At the r²SCAN + dilute-defect thermodynamics level, niobium trialuminide in I4/mmm (0.2 at% Al above stoichiometry, D0_22 (tI8) polymorph) (remark: this method missed its lab check on diffusion in compounds; uses lower magnetic states in which it wasn't relaxed) shows an Arrhenius activation energy of D⊥c for the Nb antisite-vacancy pair at 300 °C, including defect formation and migration of 8.15 eV.